Task: estimate the hybrid DFT (HSE06) result for monoclinic LiAg$_3$Cu$_2$P$_2$S$_8$ [C2].
Answer: E$_{mix}$ (ref. Ag$_2$CuPS$_4$ and Li$_2$CuPS$_4$, both Aem2) -3.529 meV per atom